## ordered Hf0.5Ti0.5Te2 in P2/m, sheet, 2-layer
optB88-vdW results
N(E) within ~0.2 eV of EF: 0.312 states/eV per atom

## V2CuAl in P4/mmm
HSE results
N(E) within ~0.4 eV of EF: 0.633 states/eV per atom

## Cs2PdH2 in Pnnm, (001) surface, 10.8 Å film
HSE results
calculated Eg^dir: 2.346 eV

## ordered Ga0.5Al0.5Cl2 in P2_1/c
GGA-PBEsol results
atomic volume: 26.4 Å^3/atom

## Cd3ZnSe2Te2 in Pm
BEEF-vdW results
calculated widest DOS gap near the Fermi level EF: 0.377 eV
calculated HOMO-LUMO gap: 0.377 eV

## Sr3BiO6 in R-3, Fe dopant on a Bi site (Fe_Bi), site fraction 1/4
r²SCAN results
remark: doubtful
substitution energy: -1.62 eV

## ordered Hf0.8Ti0.2Zn in P4/mmm
PET-OMAD-S (machine-learned potential) results
remark: without LO-TO splitting
highest Γ-point phonon frequency: 232 cm-1

## Sr2SnO4 in P42/ncm, Cr substituting for Sn, 1 in 4
SCAN+rVV10 results
net spin magnetisation per cell: 2.004 Bohr magnetons
largest local magnetic moment (spin contribution): 1.931 Bohr magnetons

## Ba4SrIn6 in P-6m2
HSE results
N(E) within ~0.4 eV of EF: 0.591 states/eV per atom

## Ge2C in P2_1, neutral Ge vacancy (V_Ge) (next to 2 C), simulation box of 24 atoms
GFN1-xTB (tight binding) results
N(E) within ~0.4 eV of EF: 0.241 states/eV per atom

## Ni3C in R-3c, Ir dopant on a Ni site (Ir_Ni), site fraction 1/24
GAM results
N(E) within ~0.4 eV of EF: 0.605 states/eV per atom

## FeAl2 in Fd-3m, Si dopant on an Al site (Si_Al) (14-fold site), site fraction 1/16
BLYP results
N(E) within ~0.4 eV of EF: 0.622 states/eV per atom
net spin magnetisation per cell: 0.004 Bohr magnetons
largest local magnetic moment (spin contribution): 0.009 Bohr magnetons

## Pt4AgTe8 in I-4m2, Se substituting for Te (4-fold site), 1 in 16
MACE-MPA-0 (machine-learned potential) results
substitution energy: 0.08 eV

## WMo3S4Se4 in P-6m2, neutral S-on-Se antisite (next to 3 Mo), 36-atom cell, from the pure elements
HSE06+D3(BJ) results
remark: doubtful: it includes the strain energy of another functional's geometry
defect formation enthalpy ΔHf: -0.39 eV

## Ti2Ni3CuAl2 in P3m1, Co substituting for Ni (next to 3 Al, 1 Cu, 3 Ni and 4 Ti), 1 in 12
GGA-PBEsol results
substitution energy: 0.25 eV

## Cs3IrF6 in C2/m, Ba substituting for Cs (6-fold site), 1 in 9
vdW-DF-cx results
net spin magnetisation per cell: 1 Bohr magnetons
largest local magnetic moment (spin contribution): 0.810 Bohr magnetons

## Li2HgHF6 in C2/m, (100) surface, 5.6 Å film
HSE03+SOC results
calculated band gap: 0.00 eV

## Na2LiRhCl6 in R3, neutral antisite Rh on the Na sublattice (Rh_Na) (site 2 of 2), simulation box of 30 atoms
GGA-PBEsol results
remark: doubtful: the moment doesn't fit the electron count, so bands are partly filled on this k-mesh
net spin magnetisation per cell: 1.022 Bohr magnetons
largest local magnetic moment (spin contribution): 0.406 Bohr magnetons

## Sr2TeBr2 in R-3m
rVV10 results
atomic volume: 36.9 Å^3/atom

## GaAlAsSb in R3m, Pb substituting for Ga (next to 4 As), 1 in 8
DFT-LDA results
calculated HOMO-LUMO gap: 0.000 eV

## Sc5HfN4(100) in C2/m, 13.4 Å thick layer
SG4 results
workfunction: 2.58 eV

## Ba2Ag2Sn, (010) film, film thickness ~13 Å, plane indexed on the ordered lattice
r²SCAN results
workfunction: 2.76 eV

## In3Bi3Se7S in R3m
r²SCAN results
atomic volume: 30.1 Å^3/atom

## L10 NbIr, Ag dopant on an Ir site (Ag_Ir), site fraction 1/16
r2SCAN+rVV10 results
substitution energy: 1.63 eV

## Hf3TaNi2 in Fmm2, (110) surface, 6.6 Å film
GGA-PBEsol results
workfunction: 3.97 eV

## chalcopyrite CuGaSe2(110), 4.0 Å thick layer
r²SCAN results
E_surf: 0.36 J/m2

## Na2PbGeCl6 in R3
GGA-PBEsol results
single-crystal elastic constant C33: 27.43 GPa
single-crystal elastic constant C44: 8.98 GPa
highest Γ-point phonon frequency of the simulation cell: 240.3 cm-1
VRH Poisson's ratio: 0.354
aggregate compressional wave velocity VP: 2.883 km s⁻¹
shear sound speed (polycrystalline): 1.371 km s⁻¹

## InGa2P3 in P2, neutral P vacancy (V_P) (next to 3 Ga and 1 In), 24-atom simulation cell, with respect to the elemental phases
HSE results
remark: doubtful: it includes the strain energy of another functional's geometry
defect formation enthalpy ΔHf: 3.10 eV

## NiCuAl2(11-20) in R3m, 6.8 Å thick layer
r2SCAN+rVV10 results
calculated band gap: 0.00 eV

## Y3Ag2In in P4/mmm, (101) surface, 6.8 Å film
GGA-PBEsol results
E_surf: 1.28 J/m2

## FeZn(110) in P4/mmm, 7.1 Å thick layer
r²SCAN results
nearest-neighbor distance averaged over all atoms: 2.500 Å
separation of the film's two opposite outermost atomic planes: 5.538 Å
shortest nearest-neighbor distance: 2.436 Å

## Sr3As2 in Immm, (100) surface, 11.4 Å film
GAM results
workfunction: 3.12 eV